Computed values

ordered Sn0.25Ge0.125Si0.625 (R3m), Ga on the Si site (Ga_Si) (next to 4 Sn), dopant: Ga, 20%
functional: DFT-PBE
N(E) within ~0.4 eV of EF: 0.167 states/eV per atom